Within PBEsol, with HSE06's band energies, YAgS2 [P3m1] (carriers: holes) is found to have a percentage of hole resistivity due to acoustic phonon scattering (rounded to the nearest 5%) of 15 % and a hole density-of-states effective mass (HSE06 bands) of 4.13 mₑ.
Within r2SCAN meta-GGA, MgSc₆SiO₁₂ [R3̄] is found to have a net magnetization of 0.00 μB/atom.
V₂CrMnSi [P2₁2₁2₁] was studied in r2SCAN meta-GGA, where its formation energy equals -0.20 eV atom⁻¹.
Within G₀W₀@r²SCAN, ordered Ba₀.₂Ca₀.₈Se [R3̄m] (start: r²SCAN) is found to have a lowest direct QP gap from one-shot GW starting from r2SCAN of 4.30 eV and a r2SCAN-based G0W0 direct–fundamental gap difference of 0.78 eV.
Tl₂PdAs₄Se₆S₂ [C2/m] was studied in r²SCAN+rVV10, where its volume equals 26.5 Å³ per atom.
MgNi₃O₇ [P1̄] was studied in r2SCAN meta-GGA, where its largest eigenvalue of κ_lat (r2SCAN, phonon BTE, T = 300 K) equals 37.45 W/(m·K).
Within HSE06 hybrid DFT, LaSmTa₂O₈ [C2] (remark: 4f levels left out) is found to have a theoretical minimum vertical gap between the valence and conduction bands of 5.87 eV and a theoretical band gap including spin-orbit coupling of 5.66 eV.
Within r²SCAN+rVV10, Bi₆Sn₄Te₅ [P3̄m1] is found to have a volume of 33.2 Å³ per atom.
Within r2SCAN meta-GGA, HfBeSi(101̄1) [P6₃/mmc] is found to have a surface formation energy of 2.37 J/m2.
Within r2SCAN meta-GGA, Pd5CuHg3 [C2/m] is found to have an incompressibility of 142 GPa.
Within r²SCAN+rVV10, CSe₂(100) [Cmce] is found to have a surface formation energy of 0.11 J/m2.
CsScO(CO₃) [P6̄2m] was studied in r²SCAN+rVV10, where its formation energy equals -2.48 eV atom⁻¹.
Within r²SCAN+rVV10, In3As2P [Imm2] is found to have a density of 5.34 g/cm3, a ΔE vs. competing phases of 2 meV/atom and a cohesive energy of 3.29 eV atom⁻¹.
Within r²SCAN+rVV10, the (31-3) surface of AgMg2InSe4 [Cm] is found to have a surface formation energy of 0.54 J/m2.
Ba₂ZrF₈ [Pnma] was studied in r²SCAN+rVV10, where its net magnetization equals 0.00 μB/atom.
BaLa₅In₂ [P4/mmm] (spin-orbit: if heavy) was studied in isotropic Eliashberg theory in r²SCAN, where its r2SCAN-based isotropic Migdal–Eliashberg critical temperature corrected for spin-orbit interaction where applicable equals 10.9 K.